Calculated properties

| compound | space group | case | theory | result |
|---|---|---|---|---|
| Co3Ge2 | P-6m2 | - | PBEsol | heat of formation -0.16 eV atom⁻¹ |
| InNaO | P4/mmm | - | PBE | cell volume per atom 17.6 Å^3/atom |
| YSc4N5 | I4/m | (110)-plane biaxial strain: -1% | PBEsol | E_strained − E_unstrained 3.416 meV atom⁻¹; mean biaxial stress (tension positive) -4.699 GPa |
| Ga4AlP2As3 | R3m | - | PET-OMat-S (machine-learned potential) | cell volume per atom 22.6 Å^3/atom |
| La5Sn3 | P63/mcm | - | PBE | heat of formation -0.70 eV atom⁻¹ |
| ScAlO3 | R3c | -1.2% [0001] uniaxial strain | PBEsol | frequency of the lowest Γ-point optical mode (negative values denote imaginary frequencies) 237.4 1/cm; mean clamped-ion dielectric constant 4.264; directionally averaged long-wavelength refractive index 2.065; Δn (ne − no) -0.072 |
| Co3Ni3PdZn | P4mm | - | MACE-MPA-0 (machine-learned potential) | frequency of the lowest Γ-point optical mode (negative values denote imaginary frequencies) 74.44 1/cm |
| BaAl2ZrO6 | P4/mmm | fixed BaAl2TiO6 cell | PBE | hole eff. mass (directional harmonic avg.) 1.894 mₑ |